DFT results

TiAlAs (titanium aluminum arsenide) in Fdd2, #43, (010) slab, 8.9 Å thick layer / r2SCAN+rVV10 / work function φ: 3.9 eV
γ′-NbCo₃ (111) surface, 10.3 Å thick layer / GGA-PBE / work function φ: 4.9 eV